At the r2SCAN level, Ni5P4 in P6_3mc, No. 186 shows a mean Bader charge (Ni) of 0.18 e and a mean Bader charge (P) of -0.23 e.
At the r2SCAN level, TiGeSe in P4/nmm, No. 129 shows a mean Bader charge (Ti) of 1.51 e, a mean Bader charge (Ge) of -0.51 e and a mean Bader charge (Se) of -1.00 e.
At the r2SCAN level, TiZrO4 in P1, No. 1 shows a mean Bader charge (Zr) of 2.70 e, a mean Bader charge (Ti) of 2.35 e and a mean Bader charge (O) of -1.26 e.
According to r2SCAN+rVV10, C12H10CrO3S in P21 has a mean Bader charge (Cr) of 1.18 e, a mean Bader charge (H) of 0.07 e, a mean Bader charge (C) of 0.15 e, a mean Bader charge (O) of -1.24 e and a mean Bader charge (S) of -0.02 e.
At the r2SCAN level, Ti2GeH in I4/mcm, No. 140 shows a mean Bader charge (Ti) of 1.21 e, a mean Bader charge (Ge) of -1.60 e and a mean Bader charge (H) of -0.82 e.
According to r2SCAN+rVV10, PaY2Na3Se6 in C2/m, No. 12 has a mean Bader charge (Na) of 0.86 e, a mean Bader charge (Y) of 1.90 e, a mean Bader charge (Pa) of 1.99 e and a mean Bader charge (Se) of -1.39 e.
According to r2SCAN, IrRuBiBa3O9 in Cc, No. 9 has a mean Bader charge (Ba) of 1.62 e, a mean Bader charge (Bi) of 2.01 e, a mean Bader charge (Ru) of 1.96 e, a mean Bader charge (Ir) of 1.70 e and a mean Bader charge (O) of -1.17 e.
At the r2SCAN level, SnAu7Ca2 in P-4m2, No. 115 shows a mean Bader charge (Ca) of 1.50 e, a mean Bader charge (Au) of -0.53 e and a mean Bader charge (Sn) of 0.69 e.
At the r2SCAN level, Hf5Si4 in P4_12_12, No. 92 shows a mean Bader charge (Hf) of 1.31 e and a mean Bader charge (Si) of -1.64 e.
At the r2SCAN level, La7IrPt4 in Cm shows a mean Bader charge (La) of 1.37 e, a mean Bader charge (Ir) of -1.98 e and a mean Bader charge (Pt) of -1.90 e.
At the r2SCAN+rVV10 level, Ni3SrBa in P3m1, No. 156 shows a mean Bader charge (Ba) of 0.83 e, a mean Bader charge (Sr) of 0.73 e and a mean Bader charge (Ni) of -0.51 e.
According to r2SCAN+rVV10, MgZnTe2 in P-4m2 has a mean Bader charge (Mg) of 1.60 e, a mean Bader charge (Zn) of 0.63 e and a mean Bader charge (Te) of -1.11 e.